Q: What does rev-vdW-DF2//r2SCAN+rVV10 give for the reaction SiH3Me → SiH2Me* + H* (SiH3Me = methylsilane) on amorphous Al₂O₃ surface with an OH density of 7.2 nm⁻² (1.11 nm² periodic slab model) (remark: r2SCAN+rVV10 missed its lab check on barriers; one patch of a glass that a learned potential made; the slab has a lower form)?
A: The TS energy relative to separated reactants is 0.54 eV.

Q: What does rev-vdW-DF2//r2SCAN+rVV10 give for the reaction Ru(EtCp)2 → C14H17Ru* + H* (by C-H scission; Ru(EtCp)2 = bis(ethylcyclopentadienyl)ruthenium) at a full inhibitor layer of 1-octanethiol (bound by OctSH → C8H17S* + ½ H2; 6.1 per nm²), less one molecule per cell, on clean Cu(111) surface (1.48 nm² periodic slab model) (remark: not checked against measurements; a structure isn't fully relaxed; from a constrained structure, not a true saddle)?
A: The TS energy relative to separated reactants is 3.67 eV, the transition-state energy relative to the adsorbed state is 4.25 eV and the change in transition-state energy on inhibition, inhibited minus uninhibited, most favourable site on each surface is 3.33 eV.

Task: estimate the optB88-vdW//r2SCAN+rVV10 result for the reaction RuO4 → RuO3* + O* at a full inhibitor layer of pyridine (bound by pyridine → pyridine*; 2.5 per nm²) on clean Ru(0001) surface (1.57 nm² periodic slab model) (remark: not checked against measurements; an unconfirmed saddle; its electronic state is in doubt; other bonds change too).
Answer: TS energy relative to separated reactants -2.80 eV and change in transition-state energy on inhibition, inhibited minus uninhibited, most favourable site on each surface 1.76 eV

Task: estimate the optB88-vdW//r2SCAN+rVV10 result for the reaction O-H* + HfCp(NMe2)3 → O-Hf(C5H5)(NMe2)2* + HNMe2 (HfCp(NMe2)3 = (cyclopentadienyl)tris(dimethylamido)hafnium) at a full inhibitor layer of pivalic acid (bound by tBuCOOH + OH* → C5H9O2* + H2O; 2.8 per nm²) on amorphous SiO₂ surface with an OH density of 4.1 nm⁻² (1.45 nm² periodic slab model) (remark: not checked against measurements; a spectator ligand has slipped on or left its metal; one patch of a glass that a learned potential made; the slab has a lower form).
Answer: TS energy relative to separated reactants 0.05 eV, transition-state energy relative to the adsorbed state 1.32 eV, change in transition-state energy on inhibition, inhibited minus uninhibited, most favourable site on each surface 1.95 eV, final-state energy with products adsorbed, relative to reactants at infinite separation -0.12 eV and overall energy change of reaction from isolated reactants to isolated products -0.32 eV

Q: What does rev-vdW-DF2//r2SCAN+rVV10 give for the reaction [C2H3O2]* + Ru(EtCp)2 → EtCp* + [C2H3O2]Ru(EtCp) (Ru(EtCp)2 = bis(ethylcyclopentadienyl)ruthenium) at a full inhibitor layer of acetic acid (bound by AcOH + OH* → C2H3O2* + H2O; 3.4 per nm²) on amorphous WO₃ with 4.1 OH/nm² (model of the native oxide on W) (1.46 nm² periodic slab model) (remark: not checked against measurements; from a constrained structure, not a true saddle; one patch of a glass that a learned potential made)?
A: The TS energy relative to separated reactants is 2.19 eV and the transition-state energy relative to the adsorbed state is 2.98 eV.

Task: estimate the r2SCAN on r2SCAN+rVV10 geometries result for the reaction Si-O + NH3 → Si-NH2 + H-O of one molecule with one Si-O bond in amorphous organosilica (SiCOH) with a quarter of its siloxane linkages replaced by Si-CH₂-Si (represented by Si₃₂C₁₆O₄₈H₃₂) (for one representative 1.62 Å Si–O bond, attacked Si coordinated by 4 O, leaving O by 2 Si, Si–O–Si angle 144°) (remark: barely checked against measurements; the glass is a bond-switching model; probably about 0.2 eV too low, to judge by coupled cluster on molecules).
Answer: reaction barrier measured from the free molecule and the empty glass 2.15 eV and transition-state energy above the molecule's lowest state beside the bond 2.08 eV

Task: estimate the rev-vdW-DF2//r2SCAN+rVV10 result for the reaction Ru(tmm)(CO)3 → Ru(tmm)(CO)2* + CO (Ru(tmm)(CO)3 = tricarbonyl(trimethylenemethane)ruthenium) at a full inhibitor layer of butanethiol (bound by BuSH + OH* → C4H9S* + H2O; 3.8 per nm²), less one molecule per cell, on disordered RuO₂/Ru(0001) with 3.8 OH nm⁻², a stand-in for ruthenium's native oxide (1.57 nm² periodic slab model) (remark: not checked against measurements; a spectator ligand has slipped on or left its metal; an unconfirmed saddle; its electronic state is in doubt; one patch of a glass that a learned potential made; the reference layer relaxed to a lower form).
Answer: TS energy relative to separated reactants 2.20 eV, transition-state energy relative to the adsorbed state 2.70 eV and change in transition-state energy on inhibition, inhibited minus uninhibited, most favourable site on each surface 1.62 eV

Q: What does HSE06-D3(BJ)//r2SCAN+rVV10 give for the reaction O-H* + HfI4 → O-HfI3* + HI at a full inhibitor layer of butylphosphonic acid (bound by BuPO3H2 + OH* → PC4H10O3* + H2O; 3.3 per nm²), less one molecule per cell, on amorphous HfO2 with 6.7 OH per nm² (1.19 nm² cell) (remark: not checked against measurements; from a constrained structure, not a true saddle; one patch of a glass that a learned potential made; the products lie above the transition state)?
A: The TS energy relative to separated reactants is -1.03 eV and the change in transition-state energy on inhibition, inhibited minus uninhibited, most favourable site on each surface is 1.58 eV.

Q: What does optB88-vdW//r2SCAN+rVV10 give for the reaction O-H* + HfCl4 → O-HfCl3* + HCl at a full inhibitor layer of trimethoxy(propyl)silane (bound by Si(nPr)(OMe)3 + H* → SiC5H13O2* + CH4O; 1.6 per nm²) on amorphous Ta2O5 with 4.7 OH per nm² (1.27 nm² cell) (remark: not checked against measurements; one patch of a glass that a learned potential made; the slab has a lower form)?
A: The TS energy relative to separated reactants is -0.79 eV, the transition-state energy relative to the adsorbed state is 0.70 eV, the change in transition-state energy on inhibition, inhibited minus uninhibited, most favourable site on each surface is 0.54 eV, the final-state energy with products adsorbed, relative to reactants at infinite separation is -1.20 eV and the overall energy change of reaction from isolated reactants to isolated products is -0.82 eV.

Task: estimate the HSE06-D3(BJ)//r2SCAN+rVV10 result for the reaction O-H* + Hf(NMe2)4 → O-Hf(NMe2)3* + HNMe2 (first ligand exchange) on amorphous InGaZnO₄ surface with an OH density of 6.9 nm⁻² (1.16 nm² simulation cell) (remark: r2SCAN+rVV10 missed its lab check on barriers; a barrierless path may exist; a higher saddle may lie on the way; a lower path may exist; one patch of a glass that a learned potential made).
Answer: transition state energy with respect to the isolated reactants -1.43 eV, reverse reaction barrier relative to the adsorbed product state 1.10 eV and energetic span δE, max(Ej − Ei) with state j after state i, desorption included 0.86 eV

Q: What does r2SCAN+rVV10 give for the reaction MoCl5 → MoCl4* + Cl* at a full inhibitor layer of p-toluidine (bound by toluidine → C7H8N* + ½ H2; 2.0 per nm²) on clean W(110) surface (1.48 nm² periodic slab model) (remark: not checked against measurements; the inhibitors move aside, over an unknown barrier)?
A: The TS energy relative to separated reactants is -0.14 eV, the change in transition-state energy on inhibition, inhibited minus uninhibited, most favourable site on each surface is 6.62 eV and the final-state energy with products adsorbed, relative to reactants at infinite separation is -1.26 eV.

Q: What does optB88-vdW//r2SCAN+rVV10 give for the reaction [C4H9S]* + Mo(NMe2)4 → NMe2* + [C4H9S]Mo(NMe2)3 (Mo(NMe2)4 = tetrakis(dimethylamido)molybdenum) at a full inhibitor layer of butanethiol (bound by BuSH → C4H9S* + ½ H2; 5.6 per nm²), less one molecule per cell, on clean (100) surface of TiN (1.78 nm² periodic slab model) (remark: not checked against measurements; from a constrained structure, not a true saddle; its electronic state is in doubt; the reference layer relaxed to a lower form)?
A: The TS energy relative to separated reactants is 3.06 eV and the transition-state energy relative to the adsorbed state is 4.01 eV.